With PBEsol, we obtain for LaInSiSn [Pmmm] a bulk modulus of 69 GPa.
With PBEsol, we obtain for Ra$_{4}$AsP$_{3}$H$_{4}$ [R3m] a bulk modulus of 32 GPa.
Calculations on ZnMg$_{4}$Se$_{5}$ [R3m] with HSE06 yield a bulk modulus of 51 GPa.
Calculations on Sr6SnPbNF [F-43m] with PBEsol yield a bulk modulus of 40 GPa.
Calculations on SnAg$_{3}$Ca$_{2}$ [R$\bar{3}$m] with PBEsol yield a bulk modulus of 64 GPa.
Calculations on Nb10SnPb [C2/m] with PBEsol (remark: doubtful: it relaxed to a cell whose proportions differ from the given one's by over 8%) yield a bulk modulus of 173 GPa.
Calculations on Al$_{2}$NaS$_{3}$I [Cm] with PBEsol yield a bulk modulus of 26 GPa.
With PBEsol, we obtain for Cs2KAg3C6 [C2/m] (remark: doubtful: it relaxed to a cell whose proportions differ from the given one's by over 8%) a bulk modulus of 27 GPa.
Calculations on Ti$_{6}$Hf$_{3}$CN$_{2}$ [C2/m] with PBEsol yield a bulk modulus of 150 GPa.
With PBEsol, we obtain for AlCuSiO$_{4}$ [Imma] a bulk modulus of 209 GPa.
With PET-OMat-S+D3(BJ) (machine-learned potential), we obtain for GaAl$_{3}$Te$_{2}$SeS [Cm] a bulk modulus of 26 GPa.
Calculations on TiCdSO$_{6}$ [P312] with B3LYP yield a bulk modulus of 138 GPa.
With PBEsol, we obtain for Pd$_{3}$CuW$_{2}$ [Pmm2] a bulk modulus of 259 GPa.
With PBEsol, we obtain for MgGe$_{2}$ [R$\bar{3}$m] a bulk modulus of 56 GPa.
With PET-OMat-S (machine-learned potential), we obtain for GaBP2 [P-4m2] a bulk modulus of 110 GPa.
Calculations on Rh$_{3}$PtCa$_{2}$ [R$\bar{3}$m] with PET-OMat-S (machine-learned potential) yield a bulk modulus of 128 GPa.
With PBEsol, we obtain for Au$_{2}$BaSi$_{2}$ [I4/mmm] a bulk modulus of 91 GPa.
With PBEsol, we obtain for Nb2Ge3 [I4/mmm] a bulk modulus of 156 GPa.
With MACE-MPA-0 (machine-learned potential), we obtain for IrTi$_{4}$ [I4/m] a bulk modulus of 161 GPa.
Calculations on Cd$_{3}$ZnO$_{8}$ [R$\bar{3}$] with PBEsol yield a bulk modulus of 128 GPa.
With PBEsol, we obtain for TaAlPb$_{2}$O$_{6}$ [P4/mmm] a bulk modulus of 191 GPa.
Calculations on Be$_{2}$RaAsP [Cmcm] with PET-MAD-S 1.6 (machine-learned potential) yield a bulk modulus of 55 GPa.
With PET-OMat-S (machine-learned potential), we obtain for Ga$_{5}$PBi$_{3}$Sb [Imm2] a bulk modulus of 41 GPa.
With HSE06, we obtain for Sr3YO [Pm-3m] a bulk modulus of 30 GPa.